Calculated properties

Calculations on v_O in magnesia (MgO) (total spin moment of 0 μB in the +2 charge state and 1 μB in the +1 charge state) with HISS (remark: such values missed their lab check) yield a vertical emission energy if radiative (electron capture at charge +2) of 3.26 eV, a vertical photoionization energy (electron release from charge +1) of 5.93 eV, a vertical emission energy if radiative (hole capture at charge +1) of 1.88 eV and a vertical photoionization energy (hole release from charge +2) of 4.55 eV.

With harmonic transition-state theory on rev-vdW-DF2, we obtain for the reaction SiH₂Cl₂* → SiHCl₂* + H* on Si-terminated NiSi₂(111) precovered with 1.7 PF₃ per nm² (supercell area of 1.15 nm²) (remark: this method missed its lab check on clean surfaces' barriers; an adsorbed state may be short-lived) a log10 of the forward rate constant in s⁻¹ (200 °C) of 7.9, a log10 of the forward rate constant in s⁻¹ (300 °C) of 8.7, a log10 of the forward rate constant in s⁻¹ (400 °C) of 9.2 and a log10 of the backward rate constant in s⁻¹ (300 °C, per site at unit coverages) of 1.5.

With optB88-vdW//rev-vdW-DF2, we obtain for AlBrCl2 adsorbed on Al-terminated D023-ZrAl3(110) (remark: the same calculation in rev-vdW-DF2 missed its lab check) an adsorption energy (negative if bound) of -2.25 eV and a formation energy (against Al(s), HBr(g), HCl(g) and H2(g)) of -5.52 eV.

With HSEsol, we obtain for the Zn_Sn–v_O center in rutile stannic oxide (ground-state structure at each charge state q) (remark: the supercell may bias an open shell's anisotropy; not checked against measurements) a lowest principal value of the elastic dipole (positive if it expands the crystal) (charge +1, Fermi level at the valence band top) of -10.5 eV, a middle principal value of the elastic dipole (positive if it expands the crystal) (charge +1, Fermi level at the valence band top) of 1.8 eV and a highest principal value of the elastic dipole (positive if it expands the crystal) (charge +1, Fermi level at the valence band top) of 14.6 eV.

With LAK on r2SCAN geometries, we obtain for an O atom (bonded to 1 Ga and 3 Zn; 2.79 Å from the defect) at interstitial H (charge +1; as a hydroxyl; nearest metals In at 2.4 Å, Zn at 2.4 Å, Zn at 2.5 Å, Zn at 2.6 Å and Zn at 2.7 Å) in amorphous multicomponent oxide with In, Ga and Zn cations in a mole ratio of 2:1:3 (remark: such values missed their lab check; a learned potential made the glass; the sign means little, as η is near 1) a quadrupole coupling C_Q of ¹⁷O of 2.85 MHz.

Calculations on a surface Zn atom (bonded to 4 O; 1.3 Å below the adsorbate-free surface's top heavy atom; one of 3 alike) beside intact adsorbed Si2H6 on hydroxyl-covered wurtzite-type ZnO(0001) bearing 5.6 bridge-bonded OH groups per square nanometer (adsorbate coverage of 0.92 per nm²) with r2SCAN ΔSCF on r2SCAN+rVV10 geometries (remark: its lab check passed, but had no case like this; the slab has an unscreened polarization field; at best metastable, as a reacted form is lower; a bond of the surface opens) yield a final-state (screening) part of the Zn 2p3/2 shift (relative to the substrate's own line) of 0.23 eV.

Calculations on a Zn atom (bonded to 4 O; 3.80 Å from the defect) at an O vacancy holding two H (charge 0; as two H on metals; the missing O was bonded to 4 Zn; nearest metals Zn at 1.7 Å, Zn at 2.0 Å, Zn at 2.1 Å, Zn at 2.6 Å and In at 3.1 Å) in amorphous In-Zn oxide (In:Zn = 1:5) with r²SCAN (remark: such values missed their lab check; a learned potential made the glass) yield a quadrupole coupling C_Q of ⁶⁷Zn of 32.3 MHz and a field-gradient asymmetry η of 0.52.

Calculations on Si migration by the vacancy mechanism in TiTaN2 in I41/amd (an ordered alloy, on N's site, paired with a vacancy of N) with RPBE on r2SCAN geometries (remark: the same calculation in r2SCAN missed its lab check) yield an activation energy of diffusion at a fixed vacancy concentration of 1.98 eV.

Calculations on an N atom (bonded to 4 Ga at 1.93 to 1.95 Å; 3.1 Å from the defect's centre; 1.4 Å into the GaN from the interface at the Ga face (0001) of GaN) at an N vacancy (charge +1; 3.9 Å into the GaN from the interface at the Ga face (0001) of GaN) in a stack of GaN capped with SiO₂ on its polar surfaces with PBEsol ΔSCF on HSE06 geometries (remark: atoms' shifts narrowly missed their lab check; one small model of the interface) yield a core-level N 1s binding-energy shift (relative to the mean line inside the GaN without the defect) of 0.24 eV, an initial-state part of the N 1s shift (relative to the mean line inside the GaN without the defect) of 0.28 eV and a final-state (screening) part of the N 1s shift (relative to the mean line inside the GaN without the defect) of -0.04 eV.

With rev-vdW-DF2, we obtain for H/Mo₃Si(110) (adatom, Si-terminated surface, preadsorbed F at 17.7 nm⁻²) (supercell area of 1.35 nm²) (remark: this method missed its lab check on clean surfaces; the surface itself rearranges) a formation energy (against H2(g)) of 0.08 eV and a change in adsorption energy from the clean surface (positive if weaker) of 0.16 eV.

With r²SCAN, we obtain for an ordered alloy formed by replacing 1 out of every 16 Ru atoms with Ni in ruthenium metal (Ru) in P6₃/mmc (neutral Ru₁₅Ni supercell, space group P6̄m2, uniaxial tension along [0001], all other stress components relaxed) (remark: run without spin, though a magnetic state lies lower at the highest stress) a true tensile stress (at 10.8% tensile strain) of 37.3 GPa, a true tensile stress (at 12.5% tensile strain) of 36.7 GPa and a true tensile stress (at 15% tensile strain) of 36.1 GPa.

Calculations on Heᵢ in cubic AlIr in Pm3̄m (at 1 bar He, assuming no compound formation) with r²SCAN (remark: not checked against measurements; the real crystal is probably full of vacancies, unlike this ideal one) yield a log10 of the solubility in He atoms per host atom (100 °C) of -86.7, a log10 of the solubility in He atoms per host atom (400 °C) of -50.7 and a log10 of the solubility in He atoms per host atom (800 °C) of -34.0.

Calculations on Mg_6 on clean monoclinic HfO₂(1̄11) (lowest-energy isomer identified, without surface reaction) with rev-vdW-DF2 (remark: the same calculation in r2SCAN+rVV10 missed its lab check; a larger cell may hold a lower, longer shape; a cluster changed between flat and heaped in this method) yield an energy per atom relative to the bulk metal of 0.44 eV, a binding energy per atom against free atoms (positive if bound) of 0.93 eV, an energy to split into adsorbed clusters of 4 and 2 atoms of 0.41 eV and an energy to split into adsorbed clusters of 3 and 3 atoms of 0.07 eV.

Calculations on [Ru(H₂O)₆]²⁺ + Br⁻ = [RuBr(H₂O)₅]⁺ + H₂O in aqueous solution with DLPNO-CCSD(T)/CBS//B3LYP-D4 plus ωB97M-V/SMD solvation with no outer waters (remark: the same calculation in ωB97M-V/SMD missed its lab check; the method's mean absolute error on like measurements is 9.5 log units) yield a log10 of the binding constant at 25 °C of 9.8.

With r²SCAN, we obtain for P_Ga in gallium(III) arsenide (GaAs) (charge +2, Td symmetry, atom: the defect's P, with 4 As as neighbours) a single-atom (Einstein) wavenumber (stiffest axis, with all other atoms held) of 310 cm-1, a single-atom (Einstein) wavenumber (middle axis, with all other atoms held) of 310 cm-1 and a single-atom (Einstein) wavenumber (softest axis, with all other atoms held) of 310 cm-1.

With RPBE//rev-vdW-DF2, we obtain for the surface step AlH₃Cl* + Cu* → AlH₂Cl* + CuH* on the Al/Cu-terminated (001) surface of η2-CuAl, indexed with axes b < c < a (remark: no saddle was found on the path) an energy of the proposed path's top above the separately adsorbed reactants of 0.62 eV.

Calculations on CH2N adsorbed on Al/Ru-terminated RuAl(110) with rev-vdW-DF2 yield a net Bader charge on the adsorbate of -0.98 e, a work function change on adsorption (one adsorbate per 1.01 nm²) of -0.17 eV and a highest harmonic wavenumber of the adsorbate of 3063 cm-1.

With r2SCAN+rVV10, we obtain for the band of the up-and-down vibration of H bonded to three Mo (mixed with the in-plane vibration of H bonded to three Mo; one mode per cell) at the reacting site after the step OMe* → H2C=O* + H* (earlier: OMe is adsorbed alone) on Mo(110) (clean) (1.1 nm² surface cell) (remark: the product may have lower forms) a share of the named motion in the band of 68 %.

With r²SCAN, we obtain for one additional F atom incorporated in an amorphous Hf₄₁Si₁₁N₄₈ matrix (lowest-energy site, averaged over cells) (remark: a most stable site has a host atom moved to another place, and a lower one may have been missed; a learned potential made the glass) a distance from F to the nearest host atom of 2.08 Å and a coordination number of F of 2.

With GGA-PBEsol, we obtain for the band of the antisymmetric Si-C stretch of CH3 bonded to Si (mixed with the rock of CH3 bonded to Si; skeletal bend at Si bonded to two C and two N; the higher in wavenumber of 2 such; one mode per cell) at the reacting site after the step N-H* + SiMe3(NMe2) → N-SiMe2(NMe2)* + CH4 on (0001) surface of β-Si₃N₄ bearing 6.0 NH₂ and 6.0 NH per square nanometer (1.5 nm² surface cell) (remark: such values missed their lab check in r2SCAN+rVV10; the product may have lower forms) a harmonic wavenumber of 762 cm-1.

Calculations on a 6-atom Zn cluster on TiN(111) terminated by a complete NH layer at the positions of the next N layer (lowest-energy isomer identified, without surface reaction) with RPBE (remark: the same calculation in r2SCAN+rVV10 missed its lab check; includes a change of depth between the clusters; an idealized termination) yield an energy to split into adsorbed clusters of 3 and 3 atoms of 0.43 eV.

Calculations on the band of the antisymmetric Sn-H stretch of SnH2 bonded to Ge (one mode per cell) at the reacting site after the step SnH4(g) → SnH3* + H* (at neighbouring atoms of two dimers in one row (bare Si and bare Ge)) on bare silicon (001) surface with a 2×1 reconstruction (2.4 nm² surface cell) with r2SCAN+rVV10 (remark: not checked against measurements; the product may have lower forms) yield an infrared intensity (per cell, field normal to the surface) of 4.2 km/mol.

With optB88-vdW//rev-vdW-DF2, we obtain for Co(CO)₃(NO)* on CoSi₂(111) (Si-terminated) with 5.4 Co per nm² pre-adsorbed (supercell area of 1.12 nm²) (remark: the same calculation in rev-vdW-DF2 missed its lab check on clean surfaces; an adsorbed state may be short-lived; it may split as it lands; it binds differently on the clean surface) a change in adsorption energy from the clean surface (positive if weaker) of -2.29 eV.

Calculations on the Al(Me-amd)I2 adsorbate on Al-terminated Ni₂Al₃(101̄1) (Me-amd: N,N'-dimethylacetamidinate) with detailed balance with unit sticking on r2SCAN+rVV10//rev-vdW-DF2 (remark: the same calculation in rev-vdW-DF2 missed its lab check on binding energies; an adsorbate has partly split; some starts fell apart, so it may be short-lived) yield a log10 of the desorption rate constant in s⁻¹ (200 °C) of -8.5, a log10 of the desorption rate constant in s⁻¹ (300 °C) of -3.3 and a log10 of the desorption rate constant in s⁻¹ (400 °C) of 0.3.

With RPBE//rev-vdW-DF2, we obtain for SiH4 adsorbed on Ru/Si-terminated CsCl-type RuSi(110) precovered with 6.2 CO per nm² (supercell area of 0.97 nm²) (remark: the same calculation in rev-vdW-DF2 missed its lab check on clean surfaces; it may split as it lands) an adsorption energy (negative if bound) of 0.01 eV.

Calculations on an ordered monolayer of the alcohol C8H18O (R-OH → RO* + ½ H2, R = octyl) on unmodified silver (111) with optB88-vdW on rev-vdW-DF2 geometries (remark: this kind of calculation missed its lab check) yield a packing density with the lowest energy per molecule (out of 3.97, 4.63 and 5.56) of 4.63 molecules/nm².

Calculations on an O atom (bonded to 1 Ga and 2 Zn; 2.50 Å from the defect) at an O vacancy (charge 0; the missing O was bonded to 2 Ga and 1 Zn; nearest metals Zn at 1.5 Å, Ga at 1.9 Å, Ga at 2.4 Å, Ga at 2.9 Å and Zn at 3.2 Å) in a-GaZnO (Ga:Zn = 1:2) with HSE06 on r2SCAN geometries (remark: such values missed their lab check; a learned potential made the glass; includes a lasting rearrangement of the glass) yield a quadrupole coupling C_Q of ¹⁷O of 4.73 MHz.

Calculations on the gas-phase reaction between Al(C₂H₅)₃ and atomic H yielding Al(C₂H₄)(C₂H₅)₂ and H₂ by abstraction with transition-state theory with Eckart tunneling on ωB97M-V//ωB97X-D3(BJ) yield a log10 of the rate constant in cm³ molecule⁻¹ s⁻¹ (100 °C, high-pressure limit) of -12.8, a log10 of the rate constant in cm³ molecule⁻¹ s⁻¹ (200 °C, high-pressure limit) of -12.4, a log10 of the rate constant in cm³ molecule⁻¹ s⁻¹ (300 °C, high-pressure limit) of -12.1 and a log10 of the rate constant in cm³ molecule⁻¹ s⁻¹ (400 °C, high-pressure limit) of -11.9.

With r2SCAN+rVV10, we obtain for a short-circuited W(110)/Hf₀.₅Zr₀.₅O₂(001)/W(110) capacitor with a polar Pca2_1 film (single-domain ordered alloy film of 8 cation planes, atomically sharp contacts to bcc tungsten strained to match it, P with respect to cubic fluorite, 1/2 additional hydrogen per outermost cation at the upper contact, polarized toward that contact) (remark: not checked against measurements) an out-of-plane electric field in the film (negative if it opposes the polarization) of 1.8 MV/cm.

With r2SCAN+rVV10, we obtain for the removal of one surface atom as NH3(g) on slab of GaN(0001) passivated with OH on ¾ of its uppermost Ga atoms and H₂O on the remaining ¼, at an added HCl coverage of 3.8 per nm² (1.05 nm² supercell) (remark: not checked against measurements; a rebuilt layer, which a real surface needn't reach; an upper bound; the polar slab has an unscreened field; the starting surface has a lower form) a removal energy (at the easiest site found, with any ligands taken from the surface) of 1.47 eV.

Calculations on O vacancy in the vicinity of the a-SiO₂/a-Al₂O₃ interface (0.9 Å into the amorphous SiO2 from interface 1, total charge 0, reaction: Si-Si + H2O → Si-OH + H-Si) with HISS + transition-state theory with a kT/h prefactor (remark: one path at one site in one model; an end point may not be fully relaxed; more than one step, with one saddle converged; not checked against measurements) yield a log10 of the zero-point-corrected forward rate per second (at 125 °C) of -12.3 and a log10 of the zero-point-corrected forward rate per second (at 400 °C) of -1.8.

With harmonic transition-state theory on rev-vdW-DF2, we obtain for CHC(CF₃)O* → CC(CF₃)O* + H* on Ir(100) (remark: this method missed its lab check on barriers) a log10 of the forward rate constant in s⁻¹ (200 °C) of 4.6, a log10 of the forward rate constant in s⁻¹ (300 °C) of 6.1, a log10 of the forward rate constant in s⁻¹ (400 °C) of 7.2 and a log10 of the backward rate constant in s⁻¹ (300 °C, per site at unit coverages) of 6.6.